Simulation summary

At the DFT (r2SCAN) level, MgCrAu6 (P4/mmm) shows a plasma energy of 6.43 eV, a root-mean-square Fermi velocity of 9.06 ×10⁵ m/s, a ρλ of 11.2 ×10⁻¹⁶ Ω m², a minimum unscreened plasma frequency of 6.30 eV, a maximum Drude plasma frequency of 6.69 eV and a ρλ along the most favorable axis of 10.4 ×10⁻¹⁶ Ω m². According to DFT (r2SCAN), Ir$_{3}$Mo$_{2}$V (#47) has a plasma energy of 6.68 eV, a root-mean-square Fermi velocity of 6.03 ×10⁵ m/s, a ρλ of 7.21 ×10⁻¹⁶ Ω m², a minimum unscreened plasma frequency of 6.59 eV, a maximum Drude plasma frequency of 6.79 eV and a ρλ along the most favorable axis of 6.40 ×10⁻¹⁶ Ω m². According to r2SCAN+rVV10, Hg$_{4}$Br (#12) has a plasma energy of 4.08 eV, a root-mean-square Fermi velocity of 8.68 ×10⁵ m/s, a ρλ of 27.6 ×10⁻¹⁶ Ω m², a minimum unscreened plasma frequency of 2.76 eV, a maximum Drude plasma frequency of 5.63 eV and a ρλ along the most favorable axis of 15.3 ×10⁻¹⁶ Ω m². At the DFT (r2SCAN) level, PtNiZr$_{4}$ (#97) shows a plasma energy of 2.71 eV, a root-mean-square Fermi velocity of 2.30 ×10⁵ m/s, a ρλ of 17.1 ×10⁻¹⁶ Ω m², a minimum unscreened plasma frequency of 2.65 eV, a maximum Drude plasma frequency of 2.83 eV and a ρλ along the most favorable axis of 16.5 ×10⁻¹⁶ Ω m². According to DFT (r2SCAN), Sn$_{2}$FeNb (#107) has a plasma energy of 2.17 eV, a root-mean-square Fermi velocity of 2.47 ×10⁵ m/s, a ρλ of 29.8 ×10⁻¹⁶ Ω m², a minimum unscreened plasma frequency of 1.15 eV, a maximum Drude plasma frequency of 2.53 eV and a ρλ along the most favorable axis of 23.1 ×10⁻¹⁶ Ω m². According to DFT (r2SCAN), InRhCa$_{2}$Sr (#123) has a plasma energy of 3.36 eV, a root-mean-square Fermi velocity of 5.31 ×10⁵ m/s, a ρλ of 24.5 ×10⁻¹⁶ Ω m², a minimum unscreened plasma frequency of 2.95 eV, a maximum Drude plasma frequency of 4.07 eV and a ρλ along the most favorable axis of 16.5 ×10⁻¹⁶ Ω m². At the DFT (r2SCAN) level, Au$_{4}$Ag$_{2}$La$_{3}$ (#12) shows a plasma energy of 4.20 eV, a root-mean-square Fermi velocity of 4.70 ×10⁵ m/s, a ρλ of 14.2 ×10⁻¹⁶ Ω m², a minimum unscreened plasma frequency of 3.57 eV, a maximum Drude plasma frequency of 4.58 eV and a ρλ along the most favorable axis of 12.1 ×10⁻¹⁶ Ω m². According to DFT (r2SCAN), Sr$_{4}$Ba$_{5}$ (#139) has a plasma energy of 1.38 eV, a root-mean-square Fermi velocity of 2.08 ×10⁵ m/s, a ρλ of 59.4 ×10⁻¹⁶ Ω m², a minimum unscreened plasma frequency of 1.32 eV, a maximum Drude plasma frequency of 1.50 eV and a ρλ along the most favorable axis of 47.6 ×10⁻¹⁶ Ω m². According to DFT (r2SCAN), PdSc$_{2}$Si$_{3}$ (#191) has a plasma energy of 3.33 eV, a root-mean-square Fermi velocity of 4.02 ×10⁵ m/s, a ρλ of 19.1 ×10⁻¹⁶ Ω m², a minimum unscreened plasma frequency of 3.28 eV, a maximum Drude plasma frequency of 3.45 eV and a ρλ along the most favorable axis of 16.8 ×10⁻¹⁶ Ω m². At the DFT (r2SCAN) level, Hf3CoTe (P21/m) shows a plasma energy of 2.24 eV, a root-mean-square Fermi velocity of 2.19 ×10⁵ m/s, a ρλ of 23.9 ×10⁻¹⁶ Ω m², a minimum unscreened plasma frequency of 1.89 eV, a maximum Drude plasma frequency of 2.44 eV and a ρλ along the most favorable axis of 20.6 ×10⁻¹⁶ Ω m². According to DFT (r2SCAN), InPdCoZr (#216) has a plasma energy of 3.43 eV, a root-mean-square Fermi velocity of 4.73 ×10⁵ m/s and a ρλ of 20.2 ×10⁻¹⁶ Ω m². At the DFT (r2SCAN) level, Ga$_{8}$Pt$_{2}$Ir (#12) shows a plasma energy of 4.55 eV, a root-mean-square Fermi velocity of 7.19 ×10⁵ m/s, a ρλ of 18.2 ×10⁻¹⁶ Ω m², a minimum unscreened plasma frequency of 3.92 eV, a maximum Drude plasma frequency of 5.37 eV and a ρλ along the most favorable axis of 14.1 ×10⁻¹⁶ Ω m².